Calculated properties

- low-cristobalite SiO$_2$(101) carrying 4.9 single silanol (≡Si–OH) sites per nm², etch step (*O)SiF3 + HBr(g) → *OH + SiBrF3(g) (HBr breaking the last Si-O back bond; once the site has reacted with 2 HF), A$_{cell}$ = 1.63 nm²: HSE06-D3(BJ)//r2SCAN+rVV10 with a CCSD(T) cluster correction (remark: not checked against measurements) reaction energy from separated reactants to separated products 0.58 eV, reaction energy from separated reactants to adsorbed products 0.17 eV, desorption energy of the gas-phase product 0.41 eV
- Si(111) with one H bonded to every outermost Si atom, etch step (*Si)SiCl3 + HCl(g) → *SiH + SiCl4(g) (HCl breaking the last Si-Si back bond; once the site has reacted with 2 HCl), 1.15 nm² slab cell: RPBE//r2SCAN+rVV10 (remark: not checked against measurements; other bonds change too; the product probably lies well above its usual form) reaction energy from the separated reactants to the separated products -1.23 eV
- the reaction NH3* → NH2* + H* on Ir(111) precovered with 13.6 F per nm², 1.03 nm² cell: rev-vdW-DF2 (remark: not checked against measurements) energy of reaction with all species adsorbed separately 1.36 eV
- decomposition of surface-bound CO$_2$ to surface-bound CO and O on Mo(110) with 5.3 coadsorbed C atoms per nm², slab cell with a surface area of 1.12 nm²: RPBE//rev-vdW-DF2 (remark: not checked against measurements; the surface itself rearranges; the layer rearranges into a lower form than its reference; the layer has a lower arrangement that the search missed) energy of reaction with all species adsorbed separately -1.16 eV
- reaction Zn(C2H5)(hfac)* → Zn(hfac)* + C2H5* on Rh(111), hfac: hexafluoroacetylacetonate: RPBE//rev-vdW-DF2 (remark: this method puts whole depositions too far uphill) energy of reaction with all species adsorbed separately 0.09 eV
- the reaction SiH2N(C(CH3)(NCH3))(CH3)* → Me-amd* + SiH2* on Ru(10-11), Me-amd: N,N'-dimethylacetamidinate: r2SCAN+rVV10//rev-vdW-DF2 (remark: not checked against measurements) energy of reaction with all species adsorbed separately -0.69 eV
- adsorbate-free GaN(11$\bar{2}$0), reaction Zn (adatom) + Ga (top layer) → Zn (top layer) + Ga (adatom) (an adatom's exchange into the top layer), in-plane supercell area 1.14 nm²: rev-vdW-DF2//r2SCAN+rVV10 (remark: not checked against measurements) reaction energy 0.28 eV, ΔE$_{rxn}$, product at the best site found 0.25 eV
- the reaction RhCl(PF3)2* + H* → Rh(PF3)2* + HCl* on Si-terminated MnP-type RhSi(011) (axes b < a < c): rev-vdW-DF2 (remark: this method puts whole depositions too far uphill) energy of reaction with all species adsorbed separately 0.73 eV